DFT results

Calculations on Nb4Cr [I4/m] with OFR2 yield a N(E) within ~0.2 eV of E<sub>F</sub> of 1.251 states/eV per atom.

Calculations on SrPb5Se6 [C2/m] with DFT (PBEsol) yield a Debye temperature Θ<sub>D</sub> from the average sound velocity of 206.9 K.

With DFT (r2SCAN), we obtain for potassium tin phosphide (KSnP) [#156] a formation enthalpy of -0.44 eV/atom.

Calculations on GaAl<sub>2</sub>BAs<sub>4</sub> [#160] with DFT (r2SCAN) yield an average electron effective mass of 0.11 m_0.